Simulation summary

tetragonal Sc4Ru4Ga [I4mm], (001) slab by r2SCAN => γ_surf 1.36 J/m^2
cubic Ni2AlSi3 [Pn-3m], (111) slab, NSP calculation by r2SCAN => γ_surf 1.48 J/m^2